Calculated properties

Formula, Space group, Case, Method, Result
Cs3NbO4, No. 44, "+1.5% equibiaxial strain in (001), other strain components zero", HSE06, ⟨dNN⟩ 2.215 angstrom; shortest bond length from Cs to its first coordination sphere 2.796 angstrom; longest center-to-vertex distance in the Cs coordination polyhedron 3.182 angstrom
HfTa2S2Se4, No. 156, "+4.5% equibiaxial strain in (0001), other strain components zero", r²SCAN+D3(BJ), ⟨dNN⟩ 2.625 angstrom; shortest bond length from S to its first coordination sphere 2.592 angstrom; longest center-to-vertex distance in the S coordination polyhedron 2.592 angstrom
SiBi4Te7, P-3m1, "+1.5% biaxial strain in the (0001) plane, other dimensions held", r²SCAN+rVV10, ⟨dNN⟩ 3.067 angstrom; shortest bond length from Bi to its first coordination sphere 3.071 angstrom; longest center-to-vertex distance in the Bi coordination polyhedron 3.291 angstrom
Ba2SiS4, No. 40, in the unit cell of Sr2SiS4, r2SCAN, ⟨dNN⟩ 2.338 angstrom; average Ba-site bond length (first coordination sphere) 3.087 angstrom
Cu6GaSb, No. 25, sheared by +2.25% between the [001] and [100] axes, r2SCAN, ⟨dNN⟩ 2.573 angstrom; shortest bond length from Sb to its first coordination sphere 2.673 angstrom; longest center-to-vertex distance in the Sb coordination polyhedron 2.750 angstrom
BaSr2Mg3O6, No. 5, sheared by +3% between the [100] and [010] axes, HSE06, ⟨dNN⟩ 2.088 angstrom; shortest bond length from Sr to its first coordination sphere 2.491 angstrom; longest center-to-vertex distance in the Sr coordination polyhedron 2.540 angstrom
MnBeSe2, P-4m2, spins 120° spiral, PBEsol, ⟨dNN⟩ 2.317 angstrom
Ba2Y2O5, No. 14, -, r2SCAN, ⟨dNN⟩ 2.225 angstrom; a-axis lattice constant 9.321 angstrom; b-axis length 7.481 angstrom; c 6.521 angstrom; β (conventional cell) 102.4 °; Y-site bond length averaged over the 4 nearest neighbours 2.141 angstrom